Calculated properties

[r2SCAN0] Ir2SbAsSe2 (space group P21, no. 4): calculated minimum vertical band gap = 2.969 eV